Calculated properties

| Crystal | Symmetry | observed | Functional | Electronic DOS in a window of about ±0.4 eV centered on the Fermi energy [states/eV per atom] | Shear modulus (VRH average) [GPa] | Hill Young's modulus E$_{H}$ [GPa] | Second-order elastic constant C$_{11}$ [GPa] | Second-order elastic constant C$_{12}$ [GPa] | Second-order elastic constant C$_{44}$ [GPa] |
|---|---|---|---|---|---|---|---|---|---|
| B2 NiAl | Pm-3m | shear modulus 71.5 GPa (B2, 298 K), Young's modulus 206 GPa (B2), C11 204.6 GPa (single crystal), C12 143 GPa (B2, single crystal, 298 K), C44 113 GPa (β2 (CsCl type), single crystal, 298 K) | r2SCAN | 0.430 | 86.23 | 222.7 | 237.6 | 147.8 | 133.3 |